Calculated properties

Within PBE0-D3(BJ), gaseous Sr(Me-amd)2 (Me-amd: N,N'-dimethylacetamidinato) is found to have a shortest Sr-N distance (centre to ligand) of 2.477 Å, a longest Sr-N distance (centre to ligand) of 2.480 Å, an intrinsic atomic orbital charge on the central Sr of 1.79 e and a Bader charge on the central Sr of 1.64 e.